Relaxed structures from a DFT study of these cases:
- interstitial Cl in PdAl (P213)
- Cl on Al's site in PdAl (P213)
- off-center Cl on Pd's site in PdAl (P213)

They can include metastable forms and reference structures, such as a clean host or a free molecule. Learned potentials proposed many of the starting structures, and made any amorphous part.

A periodic cell (Al108ClPd108), relaxed in r2SCAN:
217
Lattice="14.5972 0 0 0 14.5972 0 0 0 14.5972" pbc="T T T"
Pd 0.715 0.722 0.728
Pd 5.576 0.707 0.703
Pd 10.456 0.713 0.726
Al 1.652 3.188 0.74
Al 6.496 3.179 0.694
Pd 0.709 5.592 0.713
Pd 5.544 5.612 0.68
Pd 10.436 5.58 0.735
Al 1.666 8.064 0.745
Al 6.529 8.077 0.733
Al 11.414 8.063 0.742
Pd 0.716 10.453 0.717
Pd 5.572 10.463 0.707
Pd 10.456 10.457 0.712
Al 6.537 12.91 0.739
Al 11.415 3.187 0.754
Al 1.668 12.924 0.752
Al 11.416 12.92 0.76
Al 8.043 0.72 1.639
Pd 8.988 3.094 1.612
Al 7.979 5.687 1.587
Al 3.175 0.751 1.669
Al 12.917 0.758 1.683
Pd 4.103 3.149 1.679
Pd 13.868 3.154 1.725
Al 3.166 5.635 1.654
Al 12.921 5.633 1.674
Pd 4.129 8.036 1.696
Pd 13.876 8.033 1.703
Pd 9.015 8.052 1.67
Al 3.178 10.498 1.668
Al 8.053 10.503 1.656
Al 12.925 10.497 1.667
Pd 4.136 12.885 1.698
Pd 9.012 12.887 1.708
Pd 13.879 12.888 1.719
Pd 6.5 4.152 3.024
Al 5.6 1.628 3.109
Pd 1.68 4.153 3.133
Pd 1.702 9.025 3.14
Pd 11.458 9.028 3.143
Pd 6.552 9.051 3.111
Pd 6.567 13.839 3.13
Pd 11.46 13.873 3.148
Al 0.768 1.677 3.19
Al 10.477 1.682 3.208
Pd 11.485 4.145 3.169
Al 0.75 6.554 3.171
Al 5.598 6.567 3.165
Al 10.537 6.622 3.167
Al 0.756 11.416 3.186
Al 5.603 11.414 3.177
Al 10.499 11.422 3.174
Pd 1.714 13.882 3.154
Al 9.088 4.362 3.633
Al 4.02 4.186 4.044
Pd 8.007 1.652 4.075
Al 13.86 4.105 4.127
Pd 3.113 6.62 4.119
Pd 12.923 6.602 4.134
Pd 8.012 6.707 4.067
Al 4.087 8.998 4.096
Al 8.985 9.037 4.064
Al 13.852 8.992 4.104
Pd 12.892 11.44 4.141
Pd 3.146 11.455 4.14
Pd 8.016 11.453 4.131
Al 4.107 13.841 4.098
Al 8.988 13.832 4.105
Al 13.846 13.836 4.116
Pd 3.167 1.728 4.152
Pd 12.903 1.704 4.151
Al 6.066 3.076 5.369
Al 6.477 8.144 5.546
Pd 0.731 0.718 5.584
Pd 5.602 0.68 5.586
Pd 10.502 0.657 5.556
Al 1.654 3.194 5.615
Al 11.477 3.192 5.646
Cl 8.075 4.09 5.642
Pd 0.711 5.601 5.583
Pd 5.457 5.664 5.579
Pd 10.513 5.656 5.574
Al 1.661 8.076 5.62
Al 11.445 8.093 5.61
Pd 0.719 10.461 5.586
Pd 5.566 10.484 5.579
Pd 10.466 10.472 5.569
Al 1.684 12.925 5.621
Al 6.559 12.902 5.626
Al 11.432 12.902 5.618
Al 3.187 0.749 6.544
Al 8.079 0.687 6.539
Al 3.173 10.513 6.543
Al 8.047 10.51 6.537
Al 12.925 10.491 6.55
Al 12.956 0.73 6.563
Pd 13.893 3.143 6.599
Pd 4.045 3.177 6.638
Al 12.93 5.626 6.556
Al 3.127 5.668 6.552
Pd 13.875 8.023 6.579
Pd 4.112 8.062 6.582
Pd 9.071 8.12 6.555
Pd 4.158 12.894 6.577
Pd 9.032 12.869 6.589
Pd 13.899 12.871 6.581
Al 7.802 6.098 6.656
Pd 9.367 2.798 6.934
Al 5.641 1.687 8.049
Pd 1.692 4.162 8.033
Al 10.482 6.523 8.044
Pd 1.708 9.019 8.023
Pd 6.585 8.997 8.004
Pd 11.451 9.005 8.023
Pd 11.501 13.788 8.035
Pd 1.726 13.868 8.019
Pd 6.584 13.859 8.027
Al 0.79 1.671 8.057
Pd 6.508 4.157 8.08
Pd 11.508 4.175 8.069
Al 0.743 6.557 8.066
Al 5.542 6.564 8.104
Al 0.763 11.404 8.063
Al 5.623 11.396 8.055
Al 10.49 11.375 8.06
Al 10.674 1.49 8.241
Pd 3.159 1.709 9.018
Al 4.072 4.121 9.012
Al 8.972 4.086 9.044
Al 13.859 4.113 8.999
Pd 3.136 6.588 9.025
Pd 12.889 6.583 9.027
Al 4.102 8.99 8.981
Al 8.977 8.977 8.983
Al 13.842 8.971 8.983
Pd 3.16 11.449 9.009
Pd 8.017 11.433 9.013
Pd 12.895 11.424 9.024
Al 4.116 13.844 8.974
Al 8.996 13.805 9.002
Al 13.88 13.808 8.993
Pd 7.989 1.663 9.075
Pd 12.974 1.697 9.068
Pd 8.019 6.562 9.052
Pd 5.587 10.451 10.447
Pd 0.74 0.708 10.462
Pd 5.581 0.705 10.456
Pd 10.468 0.663 10.541
Al 1.673 3.182 10.493
Al 6.538 3.176 10.497
Al 11.435 3.169 10.523
Pd 0.724 5.59 10.46
Pd 5.563 5.597 10.49
Pd 10.46 5.581 10.47
Al 11.407 8.048 10.485
Al 1.667 8.065 10.492
Al 6.531 8.058 10.488
Pd 10.451 10.438 10.46
Pd 0.719 10.452 10.454
Al 1.688 12.912 10.494
Al 6.549 12.916 10.493
Al 11.425 12.881 10.521
Al 3.193 0.749 11.409
Al 8.051 0.733 11.426
Al 12.953 0.739 11.447
Pd 4.141 3.153 11.442
Al 3.172 5.628 11.419
Al 8.059 5.605 11.427
Al 12.926 5.615 11.413
Pd 4.131 8.028 11.444
Pd 9.01 8.006 11.435
Pd 13.873 8.012 11.446
Al 3.185 10.496 11.405
Al 8.054 10.48 11.404
Al 12.927 10.477 11.417
Pd 4.152 12.882 11.441
Pd 9.022 3.132 11.46
Pd 13.891 3.15 11.467
Pd 9.014 12.862 11.458
Pd 13.89 12.872 11.457
Al 0.76 1.668 12.927
Al 5.607 1.665 12.907
Pd 1.703 4.146 12.883
Pd 6.564 4.148 12.876
Pd 11.446 4.148 12.896
Al 0.748 6.546 12.92
Al 10.488 6.542 12.932
Al 5.61 6.561 12.914
Pd 1.712 9.014 12.88
Pd 6.572 9.018 12.874
Pd 11.442 9.004 12.879
Al 0.76 11.404 12.925
Al 5.619 11.409 12.912
Al 10.496 11.401 12.925
Pd 1.712 13.875 12.883
Pd 6.574 13.869 12.888
Pd 11.457 13.867 12.904
Al 10.493 1.675 12.954
Al 4.089 4.112 13.825
Al 8.97 4.117 13.818
Al 13.837 4.111 13.849
Pd 8.012 6.599 13.845
Al 4.101 8.986 13.83
Al 8.976 8.992 13.816
Al 13.838 8.979 13.832
Al 4.1 13.836 13.831
Al 8.983 13.836 13.837
Pd 3.145 1.708 13.872
Pd 8.002 1.698 13.856
Pd 12.893 1.713 13.891
Pd 3.14 6.592 13.866
Pd 12.879 6.578 13.878
Pd 3.15 11.449 13.876
Pd 8.019 11.446 13.868
Pd 12.887 11.446 13.877
Al 13.85 13.834 13.852
